{"formula": "a-SiO2 slab with 4.1 surface OH per nm²", "case": "methoxo(methyl)bis(methylcyclopentadienyl)hafnium adsorbed on a full inhibitor layer of butylphosphonic acid (bound by BuPO3H2 + OH* → PC4H10O3* + H2O; 3.4 per nm²), lateral cell area: 1.45 nm²", "xc": "optB88-vdW//r2SCAN+rVV10", "remark": "not checked against measurements; one patch of a glass that a learned potential made; the slab has a lower form", "adsorption energy for molecular (undissociated) adsorption, negative if favorable [eV]": -1.36}